DFT results

compound & space group & functional & result \\
\hline
CaHf2Zr3N6 & C2/m & r2SCAN meta-GGA & electrons per atom (filled shells, Hf 5d) 2.3; band centre from the Fermi level (filled shells, Hf 5d) -4.69 eV; electrons per atom (filled shells, Zr 4d) 2.4; band centre from the Fermi level (filled shells, Zr 4d) -4.17 eV; electrons per atom (filled shells, N 2p) 4.2; band centre from the Fermi level (filled shells, N 2p) -4.97 eV \\
PbPtNpO6 & P-31c & r2SCAN meta-GGA & electrons per atom (filled shells, Pb 6s) 1.9; band centre from the valence band top (filled shells, Pb 6s) -5.44 eV; electrons per atom (filled shells, Pb 6p) 0.8; band centre from the valence band top (filled shells, Pb 6p) -3.59 eV; electrons per atom (filled shells, Pt 5d) 7.6; band centre from the valence band top (filled shells, Pt 5d) -3.92 eV \\
Rb2Zn2AsP & P-6m2 & r²SCAN+rVV10 & electrons per atom (filled shells, As 4p) 4.7; band centre from the valence band top (filled shells, As 4p) -2.14 eV; electrons per atom (filled shells, P 3p) 4.7; band centre from the valence band top (filled shells, P 3p) -2.22 eV \\
monoclinic Ru2La2Ge & C2/c, No. 15 & r2SCAN meta-GGA & electrons per atom (filled shells, Ge 4s) 1.4; band centre from the Fermi level (filled shells, Ge 4s) -8.97 eV; electrons per atom (filled shells, Ge 4p) 2.7; band centre from the Fermi level (filled shells, Ge 4p) -3.03 eV \\
Ca2HgCl6 & C2/m & r²SCAN+rVV10 & electrons per atom (filled shells, Hg 5d) 10; band centre from the valence band top (filled shells, Hg 5d) -5.04 eV; electrons per atom (filled shells, Cl 3p) 5.7; band centre from the valence band top (filled shells, Cl 3p) -1.54 eV \\
Y2RhAu3Al4 & P-4m2 & r2SCAN meta-GGA & electrons per atom (filled shells, Al 3p) 2.4; band centre from the Fermi level (filled shells, Al 3p) -3.36 eV \\
orthorhombic Ga2PtSc6 & Immm, No. 71 & r2SCAN meta-GGA & electrons per atom (filled shells, Sc 3d) 1.8; band centre from the Fermi level (filled shells, Sc 3d) -1.20 eV; electrons per atom (filled shells, Pt 5d) 8.9; band centre from the Fermi level (filled shells, Pt 5d) -3.55 eV; electrons per atom (filled shells, Ga 4s) 1.2; band centre from the Fermi level (filled shells, Ga 4s) -6.33 eV \\
triclinic C20H18CdN8O10 & P-1, No. 2 & r²SCAN+rVV10 & electrons per atom (filled shells, Cd 4d) 10; band centre from the valence band top (filled shells, Cd 4d) -6.68 eV; electrons per atom (filled shells, C 2p) 2.4; band centre from the valence band top (filled shells, C 2p) -5.58 eV; electrons per atom (filled shells, O 2p) 4.8; band centre from the valence band top (filled shells, O 2p) -4.23 eV \\
tetragonal Ga4AuAg3Ca2 & P-4m2, No. 115 & r2SCAN meta-GGA & electrons per atom (filled shells, Ag 4d) 9.7; band centre from the Fermi level (filled shells, Ag 4d) -5.44 eV; electrons per atom (filled shells, Au 5d) 9.6; band centre from the Fermi level (filled shells, Au 5d) -5.04 eV; electrons per atom (filled shells, Ga 4s) 1.4; band centre from the Fermi level (filled shells, Ga 4s) -6.36 eV \\
triclinic V7Li5O12 & P1, No. 1 & r²SCAN+U & electrons per atom (filled shells, V 3d) 3.3; band centre from the valence band top (filled shells, V 3d) -2.77 eV; electrons per atom (filled shells, O 2p) 5.1; band centre from the valence band top (filled shells, O 2p) -5.20 eV \\
tetragonal PtCs2Br2F4 & I4/mmm, No. 139 & r²SCAN+rVV10 & electrons per atom (filled shells, F 2p) 5.6; band centre from the valence band top (filled shells, F 2p) -3.50 eV \\
monoclinic MnYbF7 & P2_1, No. 4 & r²SCAN+U & electrons per atom (filled shells, Yb 5d) 0.9; band centre from the valence band top (filled shells, Yb 5d) -3.61 eV; electrons per atom (filled shells, Yb 4f) 13; band centre from the valence band top (filled shells, Yb 4f) -1.09 eV; electrons per atom (filled shells, Mn 3d) 4.5; band centre from the valence band top (filled shells, Mn 3d) -4.55 eV \\